* gaseous CFClBr, name: bromochlorofluoromethyl radical: r²SCAN-D4//ωB97X-D3(BJ) (remark: not checked against measurements) vertical IP 8.99 eV, EA_vert 0.57 eV, electron affinity E(optimized neutral) − E(optimized anion) 2.12 eV, first VDE of the corresponding monoanion 3.22 eV
* B6C (Cmcm, No. 63): rev-vdW-DF2 maximum phonon frequency without LO-TO splitting 1195 cm-1, zero-point energy 0.131 eV/atom, S_vib at 298 K per mole of formula units 40.7 J/(mol K)
* gaseous phenol: binary-encounter-Bethe (BEB) theory on Hartree-Fock orbitals with an ωB97M-V threshold (remark: not checked against measurements) electron-impact total ionization cross section (TICS) at 10 eV 0.384 Å², electron-impact total ionization cross section (TICS) at 12 eV 1.10 Å², electron-impact total ionization cross section (TICS) at 15 eV 2.27 Å², electron-impact total ionization cross section (TICS) at 20 eV 4.85 Å², electron-impact total ionization cross section (TICS) at 30 eV 9.11 Å², electron-impact total ionization cross section (TICS) at 50 eV 12.9 Å²
* Ti–Pb pair (neutral atoms, isolated), lowest-energy state found, with respect to the isolated atoms: scalar-relativistic r²SCAN (remark: not checked against measurements) two-body interaction energy at 0.3 Å separation 10103.9 eV, two-body interaction energy at 0.35 Å separation 6765.6 eV, two-body interaction energy at 0.4 Å separation 4638.2 eV, two-body interaction energy at 0.45 Å separation 3281.2 eV, two-body interaction energy at 0.5 Å separation 2391.9 eV, two-body interaction energy at 0.6 Å separation 1337.5 eV
* phosphorus substituting for a threefold-coordinated silicon atom bonded to three nitrogen atoms close to the interface of SiO2 on Si3N4, z = 6.8 Å into amorphous Si3N4, with z = 0 at interface 1: HSE06 (remark: one site in one model) total spin magnetization in charge state -1 1 Bohr magnetons, nearest-neighbor distance of the P atom, to N, charge state -1 1.748 angstrom, IAO charge on the phosphorus atom (q = -1) 0.64 e, largest atomic Hirshfeld spin population, on P, charge state -1 0.52 Bohr magnetons
* surface reaction NH(ads) → H(ads) + N(ads) on Ni/Si-terminated NiSi(111): harmonic transition-state theory on optB88-vdW//rev-vdW-DF2 (remark: the same calculation in rev-vdW-DF2 missed its lab check on barriers) 200 °C forward rate constant, log10(k/s⁻¹) -1.0, 300 °C forward rate constant, log10(k/s⁻¹) 1.5, 400 °C forward rate constant, log10(k/s⁻¹) 3.2, log10 of the reverse rate coefficient in s⁻¹ per surface site at 300 °C, for unit coverages of the reacting species 1.7
* unsupported 5-cation-layer HfO2 (011) slab cleaved from the monoclinic P21/c phase, no adsorbates: r²SCAN+rVV10 (remark: not checked against measurements) mean d(M–O_2c) on the higher-E_vac face 2.03 angstrom, average Bader charge of O bonded to 2 cations at the surface with the higher vacuum level -1.29 e, mean d(M–O_3c) on the higher-E_vac face 2.11 angstrom, average Bader charge of O bonded to 3 cations at the surface with the higher vacuum level -1.28 e
* Al2O3 (amorphous, initially bare) after 2-for-1 substitution of Cl for O at 5.4 O sites per square nanometer, reaction O(surface) + 2 HCl(g) → 2 Cl(surface) + H2O(g), 1.11 nm² slab cell: RPA@PBEsol//r²SCAN+rVV10 (remark: not checked against measurements; a rebuilt layer, which a real surface needn't reach; one patch of a glass that a learned potential made) mean energy change of the reaction on going from zero to this coverage -0.61 eV
* Al(N(CH3)3) adsorbed on Ir(111): optB88-vdW//rev-vdW-DF2 (remark: the same calculation in rev-vdW-DF2 missed its lab check) energy of formation from Al(s), CH4(g), NH3(g) and H2(g) -0.60 eV
* NiF2 bulk (P42/mnm), etch reaction NiF2(s) + Hacac(g) → NiF(acac)(g) + HF(g): RPBE//r²SCAN+rVV10 (remark: only r2SCAN+rVV10 has a lab check's verdict) overall reaction energy per removed atom 1.01 eV
* amorphous phase of In-Ga-Zn-O with 1:4:1 cation stoichiometry, In atom (neighbours O at 2.03, 2.08, 2.11, 2.13 and 2.16 Å; nearest metal Ga at 2.85 Å; 4.74 Å from the defect) at an O vacancy holding one H (charge 0; as H on metal; the missing O was bonded to 1 In, 1 Ga and 1 Zn; nearest metals Ga at 1.7 Å, In at 1.8 Å, Zn at 2.1 Å, Ga at 3.5 Å and Zn at 3.6 Å): LAK on r²SCAN geometries (remark: a learned potential made the glass; it may ionize in a larger cell; this form is never the stable one in HSE06) l = 0 component of the spin population in the atom's PAW augmentation sphere 0.003 electrons, p-electron spin moment of the atom within its PAW sphere 0.002 electrons, d contribution to the atomic spin moment inside the PAW sphere 0.001 electrons
* gaseous TaO2Cl⁺, doublet, cation of: chlorodioxotantalum: ωB97X-D3(BJ) zero-point energy EZP 0.167 eV